Calculated properties

| Formula | Symmetry | Case | Functional | ⁶⁹Ga quadrupole coupling constant [MHz] | Voronoi spin population of the atom [electrons] |
|---|---|---|---|---|---|
| wurtzite GaN | #186 | Ti interstitial (Tiᵢ), charge +2, spin 1, about C3v symmetry, nucleus: Ga with 4 N at 1.93 to 2.00 Å, 3.94 Å from the atom with the most spin, mean of 3 alike | PBEsol on HSE06 geometries | 15.1 | 0.002 |